Computed values

According to GGA-PBEsol, the (110) facet of MnPd2In intermetallic (No. 225) (4.5 Å thick layer) has a workfunction of 4.49 eV.

At the MACE-MPA-0 (machine-learned potential) level, Co2AgAl3 intermetallic (No. 123) shows a G_Hill of 61.48 GPa, a VRH Young's modulus of 162.4 GPa, a single-crystal elastic constant C11 of 252.3 GPa, a single-crystal elastic constant C12 of 100.0 GPa, a single-crystal elastic constant C13 of 128.3 GPa and a single-crystal elastic constant C33 of 162.7 GPa.

At the EV93 level, a slab model of the (11-20) surface of lithium chromium selenide (LiCrSe2) (t_film ≈ 7 Å, surface ∥ parent {110}_cubic, outermost Li → Cu) shows a maximum spin magnetic moment on a single atom of 3.112 Bohr magnetons.

According to GGA-PBEsol, substitutional Co on the Fe site in rhombohedral bismuth ferrite (on 1 of 6 sublattice sites) has a net spin magnetic moment per cell of 0.997 Bohr magnetons and a maximum spin magnetic moment on a single atom of 3.601 Bohr magnetons.